Computed values

adsorbed [Ir(acac)(CO)] on the (100) surface of iridium (acac: acetylacetonate) was studied in rev-vdW-DF2, where its Ir–C bond distance in the adsorbate equals 1.85 Å.